HfVB4 in Immm was studied in PBEsol (remark: doubtful: it includes the strain energy of another functional's geometry), where its ΔE_mix vs. P6/mmm HfB2 and P6/mmm VB2 equals 77.94 meV per atom.